Simulation summary

Ir (Fm-3m), free-standing 0.68 nm thick (110) film, 5 atomic layers, with 9.5 N atoms/nm² adsorbed in an ordered layer on the top face / PBEsol on rescaled r²SCAN geometries (remark: not checked against measurements) / nitrogen adsorption energy ΔE_ads per adatom (referenced to ½ N2, negative if favorable, without zero-point correction) 0.35 eV
molybdenum (Im-3m), unsupported 0.63-nm-thick nanosheet with (100) faces, made, 4 atomic layers thick, top surface covered by an ordered nitrogen overlayer at 10.1 atoms nm⁻² / RPBE on rescaled r²SCAN geometries (remark: not checked against measurements) / nitrogen adsorption energy ΔE_ads per adatom (referenced to ½ N2, negative if favorable, without zero-point correction) -1.36 eV
IrAl (Pm-3m), unsupported 1.06-nm-thick nanosheet with (110) faces, made, 5 atomic layers thick, top surface covered by an ordered nitrogen overlayer at 7.9 atoms nm⁻² / PBEsol on rescaled r²SCAN geometries (remark: not checked against measurements) / nitrogen adsorption energy ΔE_ads per adatom (referenced to ½ N2, negative if favorable, without zero-point correction) 0.51 eV